When the reaction O-[C4H12NSi]* + MoCl5 → O-MoCl4* + [C4H12NSi]Cl at a full inhibitor layer of bis(dimethylamino)dimethylsilane (bound by SiMe2(NMe2)2 + H* → SiC4H12N* + C2H7N; 1.8 per nm²), less one molecule per cell, on a-Al2O3 with a surface OH coverage of 7.2 per nm² (supercell area 1.11 nm², p_gas = 10 Pa) is calculated with transition-state theory on r2SCAN+rVV10 (remark: not checked against measurements; an unconfirmed saddle; one patch of a glass that a learned potential made; other bonds change too; the slab has a lower form; with estimated vibrations), the log₁₀ of the net reaction rate per surface site (s⁻¹) at 250 °C, side reactions ignored is 3.9, the log₁₀ of the net reaction rate per surface site (s⁻¹) at 400 °C, side reactions ignored is 4.1 and the log₁₀ of the net reaction rate per surface site (s⁻¹) at 550 °C, side reactions ignored is 3.8.
When InAs (F-43m) with S on 1.56% of the As sites (2.8×10²⁰ cm⁻³) (periodic array of neutral dopants, at the undoped r2SCAN+rVV10 lattice, no spin-orbit coupling) is calculated with LAK on r2SCAN geometries (remark: not checked against measurements), the Fermi level position above the conduction band edge of the undoped host in the rigid-band approximation (RBA) at the same electron count is 1.073 eV and the Fermi-level DOS of the undoped crystal in the rigid-band approximation (RBA) at the same electron density n is 1.8e+21 per eV per cm³.
We ran r²SCAN on Mg at the Σ5 (001) twist grain boundary in fcc Cu (substituting on the most open Cu site, one solute atom per 0.64 nm²) (remark: this method missed its lab check) and found that its solute binding energy relative to a substitutional site in bulk Cu, negative if bound is -0.47 eV.
We ran r2SCAN+rVV10 on the reaction Cl* + H* → HCl(g) (recombinative desorption) at neighbouring atoms of two dimers in one row (Si-Cl and Si-H) on otherwise clean Si(001) surface in its 2×1 reconstruction under +3.0% in-plane strain (2.51 nm² slab cell) (remark: not checked against measurements; a bare dimer is flat rather than buckled in some state; on this stretched face a flat dimer may be lower) and found that its energy of reaction to the separated products is 2.87 eV, its ΔEr to the adsorbed product state, prior to desorption is 2.55 eV and its energy required to desorb the gaseous product is 0.32 eV.
We ran r2SCAN molecular dynamics on one impact of a neutral 6.8 eV Xe atom on bare Pt(111) (incident at 45° from the normal, on a line that passes 1.09 Å from Pt at the top and 1.00 Å from Pt at the top, slab at 0 K, depths below the host's highest atom, negative above it) (remark: one trajectory, not a mean) and found that its r(projectile–nearest atom) at t = 1.3 fs is 4.45 Å, its r(projectile–nearest atom) at t = 24 fs is 3.95 Å, its r(projectile–nearest atom) at t = 44.4 fs is 3.56 Å, its r(projectile–nearest atom) at t = 64.9 fs is 3.26 Å, its r(projectile–nearest atom) at t = 85.7 fs is 2.75 Å and its r(projectile–nearest atom) at t = 107.9 fs is 2.24 Å.
When the reaction O-H* + Ta(NtBu)(NMe2)3 → O-Ta(NtBu)(NMe2)2* + HNMe2 (Ta(NtBu)(NMe2)3 = (tert-butylimido)tris(dimethylamido)tantalum) on a-SiO2 with a surface OH coverage of 4.1 per nm² (lateral cell area: 1.45 nm²) is calculated with r2SCAN+rVV10 (remark: not checked against measurements; one patch of a glass that a learned potential made; the slab has a lower form), the adsorbed-product state energy with respect to the isolated reactants is -2.13 eV, the overall reaction energy, separated reactants to separated products is -1.34 eV, the reaction energy between isolated reactants and isolated products, surface annealed is -1.51 eV and the energy of desorption of the volatile product is 0.79 eV.
When the gas-phase DI channel e⁻ + YOCl → 2e⁻ + YCl⁺ + O is calculated with CCSD(T)//ωB97X-D3(BJ) (remark: not checked against measurements), the minimum energy thermochemically required for the reaction at 0 K is 13.15 eV.
When interstitial H at the coincidence interface of C54 TiSi2(001) with Si-terminated 3C-SiC(111) (interfacial area of 0.59 nm² per solute, 3:7 surface-cell matching, rotated 10.7°, strains of 1.6% and 1% applied to SiC, a the shortest and c the longest lattice axis) is calculated with RPBE (remark: the same calculation in r2SCAN missed its lab check; an idealized interface, with no sites tried inside the SiC), the effect of solute on work of separation, per solute atom, Rice-Wang (positive = cohesion-enhancing, negative = embrittling), TiSi2-side fracture surface carrying the solute is -0.46 eV.
We ran PBEsol on Ge (space group Fd-3m) (tensile axis ∥ [211], all other σij = 0) and found that its true tensile stress at 1% strain is 1.19 GPa, its true tensile stress at 2.5% strain is 2.92 GPa, its true tensile stress at 5% strain is 5.56 GPa, its true tensile stress at 7.5% strain is 7.78 GPa, its true tensile stress at 10% strain is 9.69 GPa and its true tensile stress at 12.5% strain is 11.3 GPa.
When the aqueous oxidation of the Ge-H bond of GeH(GeH3)2-H (a cluster model of germanium) by H2O2 with H3O⁺ (3 further explicit waters, etchant at 1 mol/L, its parts already together, one-step oxidation) is calculated with ωB97M-V/C-PCM//B3LYP-D4 (remark: this method missed its lab check; the change with temperature is unreliable; ωB97M-V's barriers for Ge and SiGe are far above those from measured etch rates), the log10(k_Eyring/s⁻¹) per bond at 80 °C with 1 mol/L pre-associated etchant is -8.3.
When the decomposition of surface-bound CH2CCHCH to surface-bound CH2CCHC and hydrogen adatom on Rh(111) is calculated with r2SCAN+rVV10//rev-vdW-DF2 (remark: the same calculation in rev-vdW-DF2 missed its lab check; the slab's lower magnetic state isn't used), the forward barrier Ea,fwd, referenced to the adsorbed reactant is 0.50 eV.
When gaseous BBr3 (p = 10 Pa, p(N2) = 100 Pa) is calculated with unimolecular rate theory on r2SCAN-D4//PBE0-D3(BJ) (remark: the same calculation in ωB97M-V missed its lab check on main-group rates), the log10 of an upper bound on the total one-step unimolecular decomposition rate in s⁻¹ at 100 °C is -41.6, the log10 of an upper bound on the total one-step unimolecular decomposition rate in s⁻¹ at 200 °C is -30.2, the log10 of an upper bound on the total one-step unimolecular decomposition rate in s⁻¹ at 300 °C is -22.8 and the log10 of an upper bound on the total one-step unimolecular decomposition rate in s⁻¹ at 400 °C is -17.7.
When Ru(CO)3(ads) on O-precovered Ru(0001) with an O areal density of 7.9 × 10^14 cm⁻² (simulation cell of 1.02 nm² in the surface plane) is calculated with rev-vdW-DF2, the Bader charge on the adsorbate (net) is 0.45 e, the ΔΦ_ads is -0.48 eV and the highest harmonic vibrational frequency of the adsorbate is 2060 cm^-1.
We ran HSE06 on Y at the Si position in β-Si3N4 (charge -2, spin 1/2, about Cs symmetry, nucleus: N with 3 Si at 1.71 to 1.76 Å, 3.25 Å from the atom with the most spin) (remark: this charge is never the stable one) and found that its p contribution to the site's PAW-sphere spin magnetisation is 0.024 electrons.
We ran transition-state theory on optB88-vdW//r2SCAN+rVV10 on the reaction Hf(NMe2)4 → C8H23HfN4* + H* (by C-H scission; Hf(NMe2)4 = tetrakis(dimethylamido)hafnium) at a full inhibitor layer of butanoic acid (bound by nPrCOOH → C4H7O* + O* + ½ H2; 4.0 per nm²) on clean W(110) surface (supercell area 1.48 nm², p_gas = 10 Pa) (remark: not checked against measurements; a product has no bond to the surface, and might desorb; an unconfirmed saddle; with estimated vibrations) and found that its lg(k_rev/s⁻¹), T = 250 °C is 10.9.
When the reaction Ti(N(CH3)2)(NH)* → Ti(N(CH3)2)N* + H* on N/Ti-terminated TiN(100) is calculated with optB88-vdW//rev-vdW-DF2 (remark: the same calculation in rev-vdW-DF2 missed its lab check; the barrier may be too low, as DFT didn't follow the whole path), the forward barrier Ea,fwd, referenced to the adsorbed reactant is 1.02 eV.
We ran r²SCAN on an In atom (bonded to 5 O; 3.52 Å from the defect) at interstitial H (charge -1; as H on metal; nearest metals Ga at 1.6 Å, Zn at 1.8 Å, Ga at 2.9 Å, In at 3.0 Å and Ga at 3.2 Å) in a-InGaZnO4 (remark: not checked against measurements; a learned potential made the glass; usually not the lowest form at this charge; without the cell's charged background, about 0.2 eV higher per unit of positive charge; with the core hole its sign may differ) and found that its initial-state In 1s core-level binding energy shift relative to the In average in the defect-free film is -0.20 eV and its change in the atom's initial-state In 1s binding energy on introducing the defect is -0.21 eV.
We ran r2SCAN+rVV10 on vacancy-compensated Y-doped HfO2 (monoclinic, P21/c) with 12.5% Y on cation sites and 3.12% vacancies on O sites (in-plane lattice fixed to the polar phase's (111) plane at +2% biaxial strain, most stable orientation of this phase, one Hf28Y4O62 special quasirandom structure) (remark: not checked against measurements) and found that its mean static k value at fixed strain is 17.9, its clamped static out-of-plane κ for a long axis about 55° and a 2-fold axis about 55° to the film normal, the normal lying in the obtuse angle is 18.5, its average high-frequency dielectric constant ε∞ is 4.56, its smallest principal component of the clamped static dielectric tensor is 15.7, its intermediate principal value of the clamped static dielectric tensor is 18.5 and its largest principal static relative permittivity ε^S is 19.6.
When a Ga atom (bonded to 4 O; 3.46 Å from the defect) at an O vacancy (charge +2; the missing O was bonded to 1 In, 1 Ga and 1 Zn; nearest metals In at 2.8 Å, Zn at 2.9 Å, Ga at 3.1 Å, In at 3.3 Å and Ga at 3.5 Å) in amorphous In-Ga-Zn-O (In:Ga:Zn = 2:3:1) is calculated with r²SCAN (remark: such values missed their lab check; a learned potential made the glass; includes a lasting rearrangement of the glass), the ⁷¹Ga quadrupole coupling C_Q (eQV_zz/h) is -10.3 MHz and the electric field gradient asymmetry parameter is 0.89.
We ran LDA on r2SCAN+rVV10 geometries on a vacuum-separated ZrO2 (011) slab containing 8 cation planes and constructed from the non-centrosymmetric orthorhombic structure (space group Pca2_1) (polar axis along c, 2 H2O adsorbed on each surface per 38 Å² cell) (remark: not checked against measurements; includes the effect of the field from its faces' net charge; it may have no barrier to the lower form; only metastable) and found that its slab energy in excess of the bulk crystal and free H2O at 0 K, divided by the total area of both surfaces is 0.220 J/m2 and its energy measured from the monoclinic (P21/c) bulk and a reservoir of free H2O at 0 K is 105.1 meV per cation.
We ran harmonic transition-state theory on r2SCAN+rVV10//rev-vdW-DF2 on *CCHCH2O + *O → *CCHCHO + *OH on Co(0001) (remark: the same calculation in rev-vdW-DF2 missed its lab check on barriers) and found that its log10(kf/s⁻¹) at 200 °C, per site at unit coverages is 2.9, its log10(kf/s⁻¹) at 300 °C, per site at unit coverages is 4.7, its log10(kf/s⁻¹) at 400 °C, per site at unit coverages is 6.0 and its log10 of the reverse rate constant in s⁻¹ at 300 °C, per site at unit coverages is 4.8.
We ran r2SCAN+rVV10 on substitutional Cl on the S site in freestanding 1T-SnS2 monolayer and found that its lowest-energy charge state for a mid-gap Fermi level is 1 e.
When the reaction Si-O + H2 → Si-H + H-O of one molecule with one Si-O bond in Si32P4O74 model of phosphosilicate glass with one phosphorus atom per eight silicon atoms (representative scissile bond of 1.63 Å, attacked Si center 4-fold coordinated by O, departing O 2-fold by Si with a bond angle of 130°) is calculated with PBE0-D3(BJ) on r2SCAN+rVV10 geometries (remark: barely checked against measurements; the glass is a bond-switching model; probably about 0.2 eV too low, to judge by coupled cluster on molecules), the barrier height ΔE‡ relative to the infinitely separated molecule and glass is 2.66 eV and the transition-state energy above the molecule's lowest state beside the bond is 2.79 eV.
We ran ωB97M-V//ωB97X-D3(BJ) on ion-pair production in the gas phase (e + TiClBr2 → TiClBr⁺ + Br⁻ + e) (remark: not checked against measurements) and found that its minimum energy thermochemically required for the reaction at 0 K is 8.48 eV.